Calculated properties

PBEsol + Landauer transport predicts that Mn at the Σ5 (310)[001] symmetric tilt grain boundary in fcc Cu (substituting for Cu, 1.24 solute atoms per nm²) (remark: the same calculation in r2SCAN missed its lab check on pure metals' clean boundaries; the functionals differ widely on the added resistance; what a magnetic solute adds depends strongly on the functional; may not be converged) has a specific resistance of one spin channel alone (spin up) of 0.304 fΩ m² and a specific resistance of one spin channel alone (spin down) of 0.421 fΩ m².
PBEsol + Landauer transport gives the Mn-doped (10-11)[1-210] symmetric tilt grain boundary in hcp Ru (on Ru sites, solute coverage 2.53 atoms/nm²) (remark: the same calculation in r2SCAN missed its lab check on pure metals' clean boundaries; the functionals differ widely on the added resistance; what a magnetic solute adds depends strongly on the functional; the functionals differ on the solute's moment; may not be converged) a specific resistance of one spin channel alone (spin up) of 0.606 fΩ m² and a specific resistance of one spin channel alone (spin down) of 0.729 fΩ m².